| formula | space group | case | method | remark | enthalpy of formation [eV/atom] | experiment |
|---|---|---|---|---|---|---|
| Sr₂GeO₂Se₂ | C2/m | - | DFT (r2SCAN) | - | -2.03 | - |
| nickel vanadium germanide (Ni₄V₂Ge₅) | Ibam | - | r2SCAN+rVV10 | doubtful: it includes the strain energy of another functional's geometry | -0.16 | - |
| H₃S₂ | P1 | - | HSE06+D3(BJ) | - | -0.21 | - |
| Ti₆CSe₂ | C2/m | - | DFT-LDA | doubtful: it includes the strain energy of another functional's geometry | -0.89 | - |
| Sr₄TaNbN₂O₆ | Amm2 | - | DFT-LDA | doubtful: it includes the strain energy of another functional's geometry | -2.86 | - |
| potassium ferrate(V) (K₃FeO₄) | I4/mmm | - | SCAN+rVV10 | - | -1.50 | - |
| Hf-Ni-Au compound Hf₄Ni₃Au | Pm | - | BEEF-vdW | - | -0.44 | - |
| Na2CdSnSe4 | I-4 | - | MACE-MPA-0 (machine-learned potential) | doubtful: it relaxed to a cell whose proportions differ from the given one's by over 8% | -0.76 | - |
| Cr-Al compound Cr₈Al | I4/mmm | - | DFT (PBEsol) | - | -0.01 | - |
| Mg-Y-Cu compound MgYCu₄ | F4̄3m | - | MS-PBEl | - | -0.25 | - |
| silver bismuth ditelluride (AgBiTe₂) | R3̄m | starting from the P3̄m1 structure | MS2 | - | -0.15 | - |
| Mn2CoZnC | P4/mmm | - | SCAN | doubtful | -0.07 | - |
| SnWMoS6 | P3m1 | - | PET-OMat-S (machine-learned potential) | doubtful: it includes the strain energy of another functional's geometry | -0.40 | - |
| zirconium titanium vanadium sulfide (Zr₂TiVS₈) | P3̄m1 | - | SevenNet-0+D3(BJ) (machine-learned potential) | - | -1.34 | - |
| Cr2Zn2CoNi | Amm2 | - | DFT (PBEsol) | - | 0.01 | - |
| barium molybdenum nitride (Ba₃MoN₃) | Cmcm | - | DFT (r2SCAN) | - | -0.89 | - |
| BaPd2Zn5 | Immm | - | PET-OMat-S (machine-learned potential) | - | -0.37 | - |
| Ba-Mg-Ag-Al compound BaMgAg₂Al | F222 | F222 site ordering | PET-OMAD-S (machine-learned potential) | - | -0.20 | - |
| tungsten vanadium tin telluride (W₂VSnTe₈) | P3m1 | - | DFT-LDA | doubtful: it includes the strain energy of another functional's geometry | 0.02 | - |
| Ga₂Sb₄N₃P₃ | P3m1 | - | hybrid DFT (HSE06) | doubtful: it includes the strain energy of another functional's geometry | 0.36 | - |
| Mo-Ru compound Mo₂Ru₃ | I4/mmm | - | DFT-LDA | doubtful: it includes the strain energy of another functional's geometry | 0.29 | - |
| PoSe2 | R-3m | - | DFT-LDA | - | -0.11 | - |
| silver aluminum silicide (Ag₉Al₅Si) | R3 | - | PET-OMAD-S (machine-learned potential) | - | 0.03 | - |
| uranium(V,VI) oxide (U₃O₈) | Cmmm | initialized in the C222 phase | hybrid DFT (HSE06) | doubtful: it includes the strain energy of another functional's geometry | -3.44 | U3O8 (Amm2): formation enthalpy -3536 kJ/mol (298 K, combustion calorimetry) |